{"compound": "gas-phase ligand exchange Al(CH3CH(CH3)O)(CH3)2 + GeH4 → AlH(CH3)2 + GeH3OCH(CH3)2", "method": "PW6B95-D3(BJ)//ωB97X-D3(BJ)", "remark": "not checked against measurements", "reaction enthalpy at 298 K [kJ/mol]": 121.7}
{"compound": "gas-phase abstraction from SiCl(CH₃)₃ by NH₂ to form SiCl(CH₂)(CH₃)₂ and NH₃", "method": "r2SCAN-D4//ωB97X-D3(BJ)", "reaction enthalpy at 298 K [kJ/mol]": -22.4}
{"compound": "the gas-phase silylation ReCl5 + Si2H6 → Re(SiH3)Cl4 + SiH3Cl", "method": "r2SCAN-D4//ωB97X-D3(BJ)", "remark": "not checked against measurements; strong spin-orbit coupling is left out", "reaction enthalpy at 298 K [kJ/mol]": -48.3}
{"compound": "exchange reaction InCl₃(g) + GeH₄(g) → InHCl₂(g) + GeH₃Cl(g)", "method": "ωB97M-V//ωB97X-D3(BJ)", "remark": "not checked against measurements", "reaction enthalpy at 298 K [kJ/mol]": 20.5, "Gibbs energy of reaction at 100 °C and 1 bar [kJ/mol]": 11.7, "Gibbs energy of reaction at 200 °C and 1 bar [kJ/mol]": 8.8, "Gibbs energy of reaction at 300 °C and 1 bar [kJ/mol]": 5.8, "Gibbs energy of reaction at 400 °C and 1 bar [kJ/mol]": 2.7}
{"compound": "gas-phase reaction Sn(CH₃)₂(NH₂)₂ + NH₃ → Sn(CH₃)(NH₂)₃ + CH₄", "method": "PBE0-D3(BJ)//ωB97X-D3(BJ)", "reaction enthalpy at 298 K [kJ/mol]": -21.4}
{"compound": "protolysis reaction MoBr₄(g) + (CH₃)₂NNH₂(g) → Mo(CH₃N(CH₃)NH)Br₃(g) + HBr(g)", "method": "ωB97M-V//ωB97X-D3(BJ)", "remark": "this method missed its lab check on transition metals' reaction enthalpies", "reaction enthalpy at 298 K [kJ/mol]": -24.3, "Gibbs energy of reaction at 100 °C and 1 bar [kJ/mol]": -18.1, "Gibbs energy of reaction at 200 °C and 1 bar [kJ/mol]": -16.8, "Gibbs energy of reaction at 300 °C and 1 bar [kJ/mol]": -15.8, "Gibbs energy of reaction at 400 °C and 1 bar [kJ/mol]": -14.9}
{"compound": "gas-phase reaction SiCl₃F + HCl → SiCl₄ + HF", "method": "PBE0-D3(BJ)//ωB97X-D3(BJ)", "reaction enthalpy at 298 K [kJ/mol]": 45.2}
{"compound": "gas-phase reaction WH₂Br₃ + H₂ → WH₃Br₂ + HBr", "method": "PW6B95-D3(BJ)//ωB97X-D3(BJ)", "remark": "the same calculation in ωB97M-V missed its lab check on transition metals' reaction enthalpies; strong spin-orbit coupling is left out", "reaction enthalpy at 298 K [kJ/mol]": 111.3}
{"compound": "protolysis reaction Ga(CH₃)₃(g) + CH₃C(O)OH(g) → Ga(CH₃C(O)O)(CH₃)₂(g) + CH₄(g)", "method": "CCSD(T)//ωB97X-D3(BJ)", "reaction enthalpy at 298 K [kJ/mol]": -162.4}
{"compound": "the gas-phase protolysis Ru(C2H5)Cp(CO)2 + PH3 → Ru(PH2)Cp(CO)2 + C2H6", "method": "PBE0-D3(BJ)//ωB97X-D3(BJ)", "remark": "the same calculation in ωB97M-V missed its lab check on transition metals' reaction enthalpies", "reaction enthalpy at 298 K [kJ/mol]": -98.6}
{"compound": "gas-phase protolysis SiH(N(CH3)2)3 + HCl → SiHCl(N(CH3)2)2 + HN(CH3)2", "method": "PBE0-D3(BJ)//ωB97X-D3(BJ)", "reaction enthalpy at 298 K [kJ/mol]": -44.9}
{"compound": "gas-phase reaction Ta(CH₃O)₃Cl₂ + CH₃OH → Ta(CH₃O)₄Cl + HCl", "method": "PBE0-D3(BJ)//ωB97X-D3(BJ)", "remark": "the same calculation in ωB97M-V missed its lab check on transition metals' reaction enthalpies", "reaction enthalpy at 298 K [kJ/mol]": 10.5}
{"compound": "gas-phase silylation Hf(N(CH3)2)3Cp + SiH4 → Hf(N(CH3)2)3(SiH3) + CpH", "method": "r2SCAN-D4//ωB97X-D3(BJ)", "remark": "not checked against measurements", "reaction enthalpy at 298 K [kJ/mol]": 158.6}
{"compound": "gas-phase reaction AlH(CH₃)₂ + HBr → AlH(CH₃)Br + CH₄", "method": "ωB97M-V//ωB97X-D3(BJ)", "reaction enthalpy at 298 K [kJ/mol]": -167.3, "Gibbs energy of reaction at 100 °C and 1 bar [kJ/mol]": -164.1, "Gibbs energy of reaction at 200 °C and 1 bar [kJ/mol]": -163.3, "Gibbs energy of reaction at 300 °C and 1 bar [kJ/mol]": -162.4, "Gibbs energy of reaction at 400 °C and 1 bar [kJ/mol]": -161.3}
{"compound": "gas-phase abstraction from SiH(CH₃)₃ by CF₃ to form SiH(CH₂)(CH₃)₂ and CHF₃", "method": "ωB97M-V//ωB97X-D3(BJ)", "reaction enthalpy at 298 K [kJ/mol]": -21.0, "Gibbs energy of reaction at 100 °C and 1 bar [kJ/mol]": -25.8, "Gibbs energy of reaction at 200 °C and 1 bar [kJ/mol]": -26.9, "Gibbs energy of reaction at 300 °C and 1 bar [kJ/mol]": -28.0, "Gibbs energy of reaction at 400 °C and 1 bar [kJ/mol]": -29.0}
{"compound": "the gas-phase protolysis SiCl(CH3)3 + HBr → SiBrCl(CH3)2 + CH4", "method": "PW6B95-D3(BJ)//ωB97X-D3(BJ)", "reaction enthalpy at 298 K [kJ/mol]": -98.6}